| Formula | Symmetry | Theory | Imaginary dielectric function ε_2 (interband only) at 3 eV | Imaginary dielectric function ε_2 (interband only) at 5 eV |
|---|---|---|---|---|
| hexagonal Zr2SbAs | P63/mmc | DFT-r2SCAN | 15 | 9.5 |